SbCl$_{3}$ adsorbed on the α-cristobalite SiO$_{2}$ (101) surface (4.9 single silanols nm⁻²), associative (non-dissociative) adsorption at 0.61 nm⁻² by r²SCAN+rVV10 → shortest Sb-O bond length between adsorbate and surface 2.69 angstrom, shortest O-H···Cl hydrogen bond length, from surface H to acceptor Cl 2.28 angstrom, largest change in Sb-Cl bond length on adsorption 0.082 angstrom